Formula	Case	Theory	Remark	Molar fraction at a saturation vapour pressure of 1 Torr
gaseous MgC18H40N2Si2 in the saturated vapor over solid Mg2(C9H20NSi)4 (C9H20NSi has SMILES C[Si](C)(C)[N-]C1CCCCC1)	molecular crystal in the P-1 structure, primitive cell of 1 formula unit	PBE0-D4//rev-vdW-DF2	the same calculation in rev-vdW-DF2 missed its lab check on differences between like compounds; melting and decomposition are ignored; this method overstates metal-organics' vapor pressures, on average over tenfold; a very soft mode may overstate the entropy and pressure	0.40
gaseous V2(OiPr)8 in the saturated vapor over solid V2(OiPr)8	molecular crystal in the P-1 structure, primitive cell of 1 formula unit	PBE0-D4//rev-vdW-DF2	the same calculation in rev-vdW-DF2 missed its lab check on differences between like compounds; melting and decomposition are ignored; this method overstates metal-organics' vapor pressures, on average over tenfold	2.7e-05
gaseous Hf2(C6H15NSi)2(NMe2)4 in the saturated vapor over solid Hf2(C6H15NSi)2(NMe2)4 (C6H15NSi has SMILES CC[Si]([N-2])(CC)CC)	molecular crystal, space group P21/c, 2 formula units per primitive cell, hypothetical packing copied from the Ti analogue	r²SCAN+rVV10//rev-vdW-DF2	the same calculation in rev-vdW-DF2 missed its lab check on differences between like compounds; melting and decomposition are ignored	1
gaseous CuC14H25N2O in the saturated vapor over solid Cu2(C14H25N2O)2 (C14H25N2O has SMILES COC(=NC1CCCCC1)[N-]C1CCCCC1)	molecular crystal, sp. gr. P21/c, Z(primitive) = 2	rev-vdW-DF2	this method missed its lab check on differences between like compounds; melting and decomposition are ignored; this method overstates metal-organics' vapor pressures, on average over tenfold; a very soft mode may overstate the entropy and pressure; this functional's sublimation energies depend on the pseudopotentials	2.6e-16
gaseous Ga2(C5H4N)2(Me)4 in the saturated vapor over solid Ga2(C5H4N)2(Me)4 (C5H4N has SMILES [c-]1ccccn1)	ordered representation of a disordered molecular crystal, in space group C2/c, primitive cell containing 4 formula units	r²SCAN+rVV10//rev-vdW-DF2	the same calculation in rev-vdW-DF2 missed its lab check on differences between like compounds; melting and decomposition are ignored	1